crystal  functional  remark  result
a-AlSrO$_{x}$ (Al:Sr = 92:8)  r2SCAN  a learned potential made the glass  static dielectric constant 9.29
a-Si$_{0.68}$P$_{0.23}$Ge$_{0.09}$O$_{x}$  r2SCAN  a learned potential made the glass  static dielectric constant 4.36
amorphous Ta52Sc26Hf17Si5 oxide  r2SCAN+rVV10  a learned potential made the glass  density 7.149 g/cm³; Young's modulus 111 GPa; mean coordination of the cations 5.88; mean bond length 2.023 Å; formation energy -3.32 eV/atom
a-La$_{0.74}$Al$_{0.15}$Zr$_{0.06}$Hf$_{0.05}$O$_{x}$  r2SCAN with HSE06's shift  a learned potential made the glass  theoretical Tauc gap 5.17 eV; refractive index at 633 nm 2.042
a-Ge–Si–Sb–Te (39 at.% Ge, 11 at.% Si, 6 at.% Sb and 44 at.% Te)  r2SCAN with HSE06's shift  a learned potential made the glass; this method failed a lab check: Tauc gap, between like materials  theoretical Tauc gap 0.495 eV
amorphous tin zinc oxide (Sn$_{0.58}$Zn$_{0.42}$O$_{1.58}$)  r2SCAN with HSE06's shift  a learned potential made the glass  refractive index at 633 nm 2.092
a-In–Ge–Se (19 at.% In, 47 at.% Ge and 34 at.% Se)  r2SCAN+rVV10  a learned potential made the glass  density 5.361 g/cm³; Young's modulus 47.7 GPa; mean coordination 3.57; mean bond length 2.588 Å; formation energy -0.159 eV/atom
a-B$_{0.58}$Si$_{0.24}$Y$_{0.18}$O$_{x}$  r2SCAN+rVV10  a learned potential made the glass  density 2.855 g/cm³; Young's modulus 69.5 GPa; mean coordination of the cations 4.02; mean bond length 1.735 Å; formation energy -2.89 eV/atom
a-Al$_{0.65}$Ta$_{0.35}$O$_{x}$  r2SCAN  a learned potential made the glass  static dielectric constant 10.4
amorphous As5S85Se10  r2SCAN+rVV10  a learned potential made the glass  density 2.318 g/cm³; Young's modulus 9.69 GPa; mean coordination 2.05; mean bond length 2.118 Å; formation energy 0.0708 eV/atom
a-Si-La-Al-O-N (cation ratio Si:La:Al = 61:23:16, N/(N+O) = 0.3)  a learned potential  -  density 3.730 g/cm³; number density 74.39 atoms/nm³; mean coordination of the cations 4.756
a-Mg-Si-O-N (cation ratio Mg:Si = 50:50, N/(N+O) = 0.4)  r2SCAN+rVV10  a learned potential made the glass  density 2.893 g/cm³; Young's modulus 138 GPa; mean coordination of the cations 4.34; mean bond length 1.890 Å; formation energy -2.21 eV/atom
a-La$_{0.44}$Hf$_{0.28}$Sr$_{0.28}$O$_{x}$  r2SCAN+rVV10  a learned potential made the glass  density 6.539 g/cm³; Young's modulus 84.1 GPa; mean coordination of the cations 6.29; mean bond length 2.392 Å; formation energy -3.57 eV/atom
amorphous hafnium tellurium oxide (Te/(Hf+Te) = 0.21)  r2SCAN  a learned potential made the glass  static dielectric constant 18.2
a-TaTiZrO$_{x}$ (Ta:Ti:Zr = 78:13:9)  r2SCAN+rVV10  a learned potential made the glass  density 7.030 g/cm³; Young's modulus 92.8 GPa; mean coordination of the cations 5.70; mean bond length 1.968 Å; formation energy -3.10 eV/atom
Fe–Ta–B metallic glass (65 at.% Fe, 16 at.% Ta and 19 at.% B)  r2SCAN  a learned potential made the glass  density 9.651 g/cm³; mean coordination 12.1; mean bond length 2.551 Å; formation energy 0.0124 eV/atom
a-Ge–As–Te–Se (37 at.% Ge, 11 at.% As, 27 at.% Te and 25 at.% Se)  r2SCAN with HSE06's shift  a learned potential made the glass; this method failed a lab check: Tauc gap, between like materials  theoretical Tauc gap 0.791 eV
a-In$_{0.75}$Hf$_{0.2}$Ga$_{0.05}$O$_{x}$  r2SCAN  a learned potential made the glass  static dielectric constant 16.2
amorphous Hf59La30Ta11 oxide  r2SCAN  a learned potential made the glass  static dielectric constant 21.5
a-Ge–Si–As–Se (6 at.% Ge, 13 at.% Si, 24 at.% As and 57 at.% Se)  HSE06  a learned potential made the glass  theoretical gap without tail states 2.46 eV
a-Ta$_{0.64}$Ti$_{0.36}$O$_{x}$  r2SCAN with HSE06's shift  a learned potential made the glass  theoretical Tauc gap 4.21 eV; refractive index at 633 nm 2.220
a-Si$_{0.5}$Na$_{0.35}$Li$_{0.15}$O$_{x}$  r2SCAN+rVV10  a learned potential made the glass  density 2.347 g/cm³; Young's modulus 51.6 GPa; mean coordination of the cations 4.33; mean bond length 1.992 Å; formation energy -2.71 eV/atom
a-Si-Ca-O-N (cation ratio Si:Ca = 68:32, N/(N+O) = 0.58)  r2SCAN  a learned potential made the glass  static dielectric constant 9.54
amorphous hafnium silicon oxide (Si/(Hf+Si) = 0.42)  r2SCAN  a learned potential made the glass  static dielectric constant 10.9
a-Ge–Sb–Te–Se (21 at.% Ge, 10 at.% Sb, 9 at.% Te and 60 at.% Se)  r2SCAN with HSE06's shift  a learned potential made the glass  refractive index at 1550 nm 2.728
amorphous silicon-tellurium (25 at.% Si and 75 at.% Te)  r2SCAN with HSE06's shift  a learned potential made the glass; this method failed a lab check: Tauc gap, between like materials  theoretical Tauc gap 0.962 eV
a-AlNbO$_{x}$ (Al:Nb = 77:23)  r2SCAN+rVV10  a learned potential made the glass  density 3.707 g/cm³; Young's modulus 132 GPa; mean coordination of the cations 4.87; mean bond length 1.856 Å; formation energy -3.11 eV/atom
a-Hf$_{0.27}$Ta$_{0.27}$La$_{0.22}$Te$_{0.24}$O$_{x}$  r2SCAN with HSE06's shift  a learned potential made the glass  theoretical Tauc gap 4.57 eV; refractive index at 633 nm 2.062
amorphous P15Te85  r2SCAN+rVV10  a learned potential made the glass  density 5.474 g/cm³; Young's modulus 20.1 GPa; mean coordination 2.38; mean bond length 2.747 Å; formation energy 0.146 eV/atom
amorphous Si63B28Al9 oxynitride with 46% N  r2SCAN  a learned potential made the glass  static dielectric constant 5.98
a-Sn–As–Sb–Te (15 at.% Sn, 22 at.% As, 27 at.% Sb and 36 at.% Te)  r2SCAN with HSE06's shift  a learned potential made the glass  refractive index at 1550 nm 5.346
a-Zr$_{0.41}$Hf$_{0.39}$Nb$_{0.2}$O$_{x}$  r2SCAN+rVV10  a learned potential made the glass  density 6.812 g/cm³; Young's modulus 131 GPa; mean coordination of the cations 6.40; mean bond length 2.096 Å; formation energy -3.50 eV/atom